DFT results

Task: estimate the DFT-r2SCAN result for polar orthorhombic ZrO2 (space group Pca2_1) with 12.5% of the cations replaced by In and 12.5% by Nb (stress-free, one quasi-random Zr24In4Nb4O64 cell, uniform polarization reversal with oxygen crossing the cation planes, through Pbcm) (remark: the same calculation in r2SCAN+rVV10 missed its lab check; real films switch at far lower fields).
Answer: intrinsic coercive field from the path's steepest slope (forward) 15.0 MV/cm and intrinsic coercive field from the path's steepest slope (backward) 13.6 MV/cm

Task: estimate the DFT-r2SCAN result for an O atom (bonded to 3 In and 1 Zn; 3.42 Å from the defect) at interstitial H (charge -1; as a hydroxyl; nearest metals Zn at 2.4 Å, Zn at 2.4 Å, In at 2.7 Å, In at 2.7 Å and Ga at 2.7 Å) in amorphous phase of In-Ga-Zn-O with 5:1:3 cation stoichiometry (remark: not checked against measurements; a learned potential made the glass; it may ionize in a larger cell; metals trap two of the electrons, and in HSE06 such forms are almost never as stable as charge +1; without the cell's charged background, about 0.2 eV higher per unit of positive charge; with the core hole its sign may differ).
Answer: initial-state O 1s binding-energy shift (relative to its element's mean in the defect-free film) 0.24 eV and initial-state O 1s binding-energy shift (relative to the same atom without the defect) 0.13 eV

Task: estimate the r²SCAN on r²SCAN+rVV10 geometries result for the reaction Ta-O + H2 → Ta-H + H-O of one molecule with one Ta-O bond in Ta2O5 glass (at one 1.92 Å bond picked for a low transition state, with the attacked Ta bonded to 5 O, and the leaving O to 2 Ta at an angle of 132° to the bond) (remark: barely checked against measurements; a learned potential made the glass; probably about 0.2 eV too low, to judge by coupled cluster on molecules; the search is unsure in glasses with a metal; reducing the cations instead may be far more favourable; the attacked bond doesn't fully break).
Answer: transition-state energy (relative to the free gas and the empty glass) 1.13 eV and activation barrier (from the molecule's lowest state beside the bond) 0.89 eV

Task: estimate the ωB97X-D3(BJ) result for the gas-phase reaction MoO2Br2 + SiCl(OSiH3)3 → MoO(OSi(OSiH3)3)Br2Cl (second reactant: a molecular model of a chloride; surface modeled: silica) (remark: the new group bends back onto the metal, which a surface may not allow).
Answer: Si-Cl distance (broken bond, in the product) 4.53 Å, Si-Cl Mayer bond order (broken bond, in the product) 0.00, Mo-Cl distance (new bond in the product) 2.28 Å, Mo-Cl Mayer bond order (new bond in the product) 1.10, Si-O distance (new bond in the product) 1.67 Å and Si-O Mayer bond order (new bond in the product) 1.01

Q: What does r²SCAN+rVV10 on rescaled rev-vdW-DF2 geometries give for a substitutional tin impurity on a host site 2.3 Å below the stepped (321) face of molybdenum (remark: the same calculation in rev-vdW-DF2 missed its lab check on pure metals)?
A: The substitution energy (Sn taken from solid α-Sn, Mo returned to solid Mo) is 0.84 eV and the segregation energy (from the like site 4.0 Å deep, negative if this site is favored) is 0.23 eV.

Task: estimate the TASK result for V_O + S near the interface of a-HfO2 on a-In3GaZn2O8 (0.5 Å into the amorphous In3GaZn2O8 from interface 1) (remark: one site in one model; shallow levels aren't counted; includes a wider rearrangement of the stack).
Answer: stable charge with the Fermi level at the VBM of amorphous In3GaZn2O8 4 e and stable charge with the Fermi level at the CBM of amorphous In3GaZn2O8 0.00 e

Q: What does LAK with a full core hole on r²SCAN geometries give for an O atom (neighbours Ga at 1.84 Å (which has 4 O), Zn at 1.89 Å (3 O), In at 2.06 Å (5 O); 2.56 Å from the defect) at an O vacancy (charge +2; the missing O was bonded to 1 In and 3 Zn; nearest metals Zn at 2.2 Å, In at 2.4 Å, Zn at 2.8 Å, Ga at 3.0 Å and Zn at 3.0 Å) in amorphous phase of In-Ga-Zn-O with 1:3:6 cation stoichiometry (1 eV broadening, energy scale calibrated to ZnO's measured peak) (remark: such values missed their lab check; a learned potential made the glass)?
A: The onset of the O K-edge absorption (where the cross-section reaches 0.25 Mb) is 532.20 eV, the centroid of the O K-edge absorption (over 528 to 548 eV) is 538.39 eV, the peak energy of the O K-edge absorption (1st of 3 peaks) is 533.8 eV, the peak energy of the O K-edge absorption (2nd of 3 peaks) is 537.2 eV and the peak energy of the O K-edge absorption (3rd of 3 peaks) is 541.6 eV.

Q: What does LAK + Landauer transport give for W substituting for Mo at the (112)[1-10] symmetric tilt grain boundary in C11b MoSi2 (2.44 solute atoms per nm²) (remark: the same calculation in r2SCAN missed its lab check on pure metals' clean boundaries; the solute hardly binds there; the solute's site lies off the boundary plane; may not be converged; sensitive to the cell, as the crystal has few channels)?
A: The specific resistance added to the clean boundary's is 0.5 fΩ m², the specific resistance is 16.9 fΩ m², the mean electron reflection probability is 66.2 % and the Landauer conductance per area is 0.03930 ×10¹⁵ S/m².

Task: estimate the r²SCAN+rVV10 result for wurtzite Al0.75Sc0.25N co-doped with Zn (8.33% of cation sites) and Si (8.33% of cation sites) (stress-free, one quasi-random Al28Sc12Si4Zn4N48 cell).
Answer: effective coordination number of Al 3.9, mean bond length of Al 1.895 Å, effective coordination number of Si 3.9, mean bond length of Si 1.778 Å, effective coordination number of Sc 3.9 and mean bond length of Sc 2.075 Å

Task: estimate the r²SCAN+rVV10 result for the reaction Ru(tmm)(CO)3 → Ru(tmm)(CO)2* + CO (Ru(tmm)(CO)3 = tricarbonyl(trimethylenemethane)ruthenium) at a full inhibitor layer of butanal (bound by butanal → C4H8O*; 0.9 per nm²) on a-Si3N4 with 4.3 NH2/nm² and 4.3 NH/nm² (1.16 nm² cell) (remark: an unconfirmed saddle; one patch of a glass that a learned potential made; the slab has a lower form).
Answer: Bader charge of the reacting N atom at the transition state -1.59 e, Bader charge of the reacting Ru atom at the transition state 0.85 e and Bader charge of the reacting C atom at the transition state 1.09 e

Q: What does DFT-HSE06 give for a substitutional As impurity at the Mg site (AsMg) in rutile MgF2 (space group P42/mnm, No. 136) (with the pure elements as reservoirs) (remark: not checked against measurements)?
A: The formation energy with Fermi level at valence band top (charge -3) is 33.00 eV.

Task: estimate the scalar-relativistic ωB97M-V result for a single gas-phase pair of neutral Tc and Ba atoms (lowest electronic state found, relative to the separate atoms) (remark: not checked against measurements).
Answer: interaction energy (0.35 Å apart) 8926.8 eV, interaction energy (0.4 Å apart) 6161.0 eV, interaction energy (0.45 Å apart) 4445.2 eV, interaction energy (0.5 Å apart) 3295.3 eV, interaction energy (0.6 Å apart) 1872.3 eV and interaction energy (0.7 Å apart) 1083.2 eV

Q: What does DFT-r2SCAN give for N on B's site next to interstitial H in h-BN (space group P63/mmc) (at the measured lattice, charge +1, C3v symmetry, local vibrational mode: the only one, mainly a stretch of N-H)?
A: The share of the mode's kinetic energy (on the defect's H) is 0.92, the share of the mode's kinetic energy (on the defect's N) is 0.08 and the angle of the motion from the c axis (for the defect's H) is 0 degrees.

Task: estimate the HSE06//r²SCAN+rVV10 result for AlN(0001), with NH2 on three in four of the top Al atoms and NH3 on the rest, after replacing 9.0 NH2 per nm² by Cl (1.00 nm² cell) (remark: the polar slab has an unscreened field).
Answer: highest occupied level of the slab's upper half (relative to vacuum) -6.89 eV

Q: What does DFT-r2SCAN give for an O atom (bonded to 1 In and 2 Ga at 1.83 to 2.24 Å) in amorphous phase of In-Ga-Zn-O with 3:2:1 cation stoichiometry (defect-free, quenched sample 1) (remark: such values missed their lab check; a learned potential made the glass)?
A: The quadrupole coupling C_Q of ¹⁷O is 4.16 MHz and the field-gradient asymmetry η is 0.16.

Task: estimate the DFT-HSE06 result for a Si dangling bond (backed by three Si) with added H near the interface of HfO2 on Si(001) (0.7 Å into the Si from interface 2, the lower (001) face of Si against HfO2) (remark: one site in one model; shallow levels aren't counted; a lower structure may be missing).
Answer: stable charge across the gap of Si 0.00 e

Q: What does rev-vdW-DF2 give for CH3NC adsorbed on Ni(111) (remark: this method missed its lab check)?
A: The formation energy (against CH4(g), NH3(g) and H2(g)) is 2.19 eV.

Task: estimate the rev-vdW-DF2 result for Rh(C2H5)(CO)2 on Al/Rh-terminated RhAl(110).
Answer: shortest bond from adsorbate Rh to surface Al 2.44 Å, shortest bond from adsorbate Rh to surface Rh 2.79 Å, shortest bond from adsorbate C to surface Rh 2.10 Å, longest Rh-C bond length within the adsorbate 2.16 Å, C-C bond length within the adsorbate 1.51 Å and C-O bond length within the adsorbate 1.18 Å

Q: What does scalar-relativistic r²SCAN give for a single gas-phase pair of neutral Na and Cd atoms (lowest electronic state found, the interaction energy over the bare nuclei's repulsion) (remark: not checked against measurements)?
A: The screening function (0.5 Å apart) is 0.0680, the screening function (0.6 Å apart) is 0.0463, the screening function (0.7 Å apart) is 0.0326, the screening function (0.8 Å apart) is 0.0236, the screening function (0.9 Å apart) is 0.0174 and the screening function (1 Å apart) is 0.0126.

Task: estimate the DFT-r2SCAN result for GaAs (space group F-43m, No. 216) (under a constant hydrostatic tension of 2 GPa, in tension along [111], other stresses relaxed, stress and strain counted from the hydrostatic state).
Answer: transverse strain (along [1-10], at 13.8% tensile strain) -1.0 %, transverse strain (along [1-10], at 15% tensile strain) -1.0 % and transverse strain (along [1-10], at 17.5% tensile strain) -0.9 %

Q: What does DFT-r2SCAN give for a Zn atom (bonded to 5 O; 2.72 Å from the defect) at interstitial H (charge -1; as a hydroxyl; nearest metals Zn at 2.5 Å, In at 2.5 Å, In at 2.7 Å, Zn at 2.7 Å and Zn at 2.8 Å) in amorphous InGaZnO4 (cooled at 270 K/ps) (remark: not checked against measurements; a learned potential made the glass; the structure isn't a minimum in HSE06; it may ionize in a larger cell; metals trap two of the electrons, and in HSE06 such forms are almost never as stable as charge +1; includes a lasting rearrangement of the glass; without the cell's charged background, about 0.2 eV higher per unit of positive charge; with the core hole its sign may differ)?
A: The initial-state Zn 1s binding-energy shift (relative to its element's mean in the defect-free film) is -0.09 eV and the initial-state Zn 1s binding-energy shift (relative to the same atom without the defect) is 0.28 eV.

Task: estimate the r²SCAN+rVV10 result for a single adsorbed fluorine atom on bare (0001)-oriented theta-TaN terminated by its tantalum plane (remark: not checked against measurements; the program warned about an electronic state; the slab's magnetism may be an artefact).
Answer: adsorption energy from the free atom (negative if bound) -6.107 eV

Q: What does DFT-HSE06 give for Nb on Si's site in alpha-quartz SiO2 (space group P3221) (net spin 2 μB at charge -1 and 1 μB at charge -2) (remark: a lower electronic state was found; one vibration describes it poorly; such values missed their lab check)?
A: The Huang Rhys factor (charge -1, from the geometry of charge -2) is 72, the effective phonon energy (charge -1, along the -1/-2 configuration coordinate) is 45 meV, the effective phonon energy (charge -2, along the -1/-2 configuration coordinate) is 42 meV and the emission width at 0 K (hole capture at charge -2) is 0.55 eV.

Task: estimate the transition-state theory on rev-vdW-DF2//r²SCAN+rVV10 result for the reaction O-H* + Mo(NtBu)2(NMe2)2 → O-Mo(NtBu)(NHtBu)(NMe2)2* (Mo(NtBu)2(NMe2)2 = bis(tert-butylimido)bis(dimethylamido)molybdenum) on non-crystalline TiO2 with 4.1 surface OH groups per square nanometer (1.46 nm² cell, gas at 10 Pa) (remark: this method missed its lab check on sticking probabilities; one patch of a glass that a learned potential made; the product can fall back, so it assumes a further step that takes 1 s).
Answer: log10 of the net rate per site in s⁻¹, ignoring competing reactions (150 °C) 2.2, log10 of the net rate per site in s⁻¹, ignoring competing reactions (250 °C) -1.9, log10 of the net rate per site in s⁻¹, ignoring competing reactions (350 °C) -4.7 and log10 of the net rate per site in s⁻¹, ignoring competing reactions (450 °C) -6.7

Task: estimate the ωB97M-V/C-PCM//B3LYP-D4 result for Si-O bond breaking by aqueous F⁻/NH4⁺ etchant in the Si(CH3)3-OSiH3 cluster model of low-k carbon-doped oxide (3 further explicit waters, etchant at 1 mol/L, its parts already together, an alternative to the lowest path found, direct path with no adduct) (remark: this method missed its lab check).
Answer: Gibbs energy barrier at 25 °C (largest rise from the reactants or any minimum reached first) 91.3 kJ/mol

Task: estimate the ωB97M-V//ωB97X-D3(BJ) result for the H-loss channel forming P(OH)⁻ in DEA to gaseous PH(OH) (remark: not checked against measurements).
Answer: thermochemical threshold energy at 0 K 2.53 eV

Q: What does CCSD(T)//PBE0-D3(BJ) give for the gas-phase reaction SiH3(NiPr2) → SiH2 + HNiPr2 (remark: not checked against measurements)?
A: The activation enthalpy at 298 K (one step) is 271.2 kJ/mol.

Task: estimate the ωB97M-V//ωB97X-D3(BJ) result for the gas-phase dissociative ionization e⁻ + PGMEA → CH3CHOC(O)CH3⁺ + CH2OMe + 2 e⁻ (parent molecule: 1-methoxy-2-propyl acetate).
Answer: thermochemical threshold energy at 0 K 10.14 eV

Task: estimate the harmonic transition-state theory on RPBE//rev-vdW-DF2 result for Ti(N(CH3)2)2Cl2 + AlI3 → Ti(N(CH3)2)2Cl + AlClI3 (all species adsorbed on Al3Ti(110), Al termination) (remark: a bond is so stretched that an adsorbate may be little more than its pieces; the program warned about an electronic state; only an estimate, as no saddle converged; further bonds break past the saddle).
Answer: log10 of the backward rate constant in s⁻¹ (300 °C, per site at unit coverages) 4.1

Q: What does PBE0-D3(BJ)/SMD//B3LYP-D4 give for the aqueous oxidation of the Si-Si bond of Si(SiH3)3-SiH3 (a cluster model of silicon) by peracetic acid (3 further explicit waters, etchant at 1 mol/L, one-step oxidation) (remark: this method missed its lab check; the change with temperature is unreliable)?
A: The log10 of the Eyring rate per bond in s⁻¹ (80 °C, 1 mol/L of etchant) is -2.9.

Task: estimate the r²SCAN + defect scattering theory result for a substitutional Se atom (SeRu) in Ru (space group P63/mmc, No. 194).
Answer: residual resistivity in the dilute limit (averaged over directions) 9.59 μΩ cm per at.%, residual resistivity in the dilute limit (along a) 10.1 μΩ cm per at.% and residual resistivity in the dilute limit (along c) 8.56 μΩ cm per at.%

Q: What does PBEsol on r²SCAN geometries give for 1/2[1-10](111) slip in CdTe (space group F-43m, No. 216) (in the shuffle set, with 2×10²⁰ free holes per cm³) (remark: not checked against measurements)?
A: The unstable stacking fault energy (relaxed only along the normal) is 455 mJ/m².